First-principles data

With GGA-PBEsol, we obtain for TiNbCu3 (I4mm, #107) a lattice constant a of 3.075 Å, a lattice constant c of 14.44 Å, a density of 8.061 g/cm³, a mean distance to the nearest neighbour of 2.553 Å, a shortest distance from Cu to its first shell of neighbours of 2.493 Å and a longest distance from Cu to its first shell of neighbours of 3.233 Å.
With DFT-LDA, we obtain for Pt2LaZn (P4/mmm, #123) a volume of 18 Å³/atom.
Calculations on BaSrHf2O6 (P4/mmm, #123) (-1.6% equibiaxial strain in (110)) with GGA-PBE yield a hole mass (harmonic mean over directions) of 1.163 m_e.
Calculations on KZnLuH6 (P3m1, #156) with r²SCAN (remark: doubtful: it relaxed to a cell whose proportions differ from the given one's by over 8%) yield a hole mass (harmonic mean over directions) of 0.757 m_e.
Calculations on Sn5Si3 (P3m1) (-0.75% biaxial strain in the (0001) plane) with LAK yield a calculated band gap of 0.0 eV.
With PET-OMAD-S+D3(BJ) (machine-learned potential), we obtain for PbSnO2 (P4/nmm) (+0.8% biaxial strain in the (001) plane) a lowest optical phonon at the zone centre (negative if imaginary) of 42.94 cm⁻¹.
Calculations on SnSi2 (Fm-3m, #225) with GGA-PBEsol yield a density of states within about 0.2 eV of the Fermi level of 0.596 states/eV per atom, a mean Fermi velocity of 10.89 10⁵ m/s and an energy relative to the P3m1 structure of 541.6 meV/atom.
With HSE03, we obtain for KNbO3 (Pm-3m) (+2.25% shear strain between [001] and [110]) a calculated band gap of 2.5 eV.
With DFT-LDA, we obtain for WMo4As4P (Cm, #8) a calculated band gap of 0.0 eV.
With r²SCAN, we obtain for L11 CuPt (R-3m) (on the lattice of NiPt) a mean Fermi velocity of 8.143 10⁵ m/s.
Calculations on BaTi2SnS6 (P4/mmm, #123) with GGA-PBE yield a density of 4.109 g/cm³, a mean distance to the nearest neighbour of 2.579 Å, a lattice constant a of 4.805 Å, a lattice constant c of 9.525 Å and a mean distance from the Ba site to its 12 nearest neighbours of 3.434 Å.
Calculations on H2Mg2SiO5 (Imm2, #44) with MACE-MPA-0 (machine-learned potential) yield a volume of 12 Å³/atom.
Calculations on Lu2YSc3O9 (P3m1, #156) with r²SCAN yield a density of 6.584 g/cm³, a mean distance to the nearest neighbour of 2.177 Å, a lattice constant a of 3.503 Å, a lattice constant c of 17.03 Å and a mean distance from the Lu site to its 7 nearest neighbours of 2.311 Å.
With GGA-PBEsol, we obtain for LuVIn (Fmm2, #42) (-1.5% equibiaxial strain in (010)) a volume of 20 Å³/atom.
Calculations on Pt3IrAl4 (R3, #146) (+2% [0001] uniaxial strain) with GGA-PBEsol yield a mean transverse strain of -0.673 %.
Calculations on ordered AlSb0.25P0.75 (P-43m, #215) with GFN1-xTB (tight binding) yield a Vickers hardness (empirical estimate) of 4.703 GPa, a longitudinal speed of sound in a polycrystal of 6.136 km/s, a transverse speed of sound in a polycrystal of 3.206 km/s and an elastic Debye temperature of 380.5 K.